DFT results

compound, symmetry, system, method, electron work function [eV]
Pd6Au5In, Immm, "(001) surface, 18.7 Å film", r2SCAN+SOC, 5.18